First-principles data

formula & symmetry & functional & closest atom–atom distance [angstrom] \\
\hline
CdPtHf$_4$ & C2/m, No. 12 & DFT (PBE) & 2.904 \\